DFT (LDA) predicts that pyrite PdSe<sub>2</sub> (010) (6.3 Å thick layer) has an average distance from each atom to its closest neighbor of 2.452 angstrom, a film thickness measured between the outermost atomic centers of 4.590 angstrom and a shortest interatomic contact of 2.432 angstrom.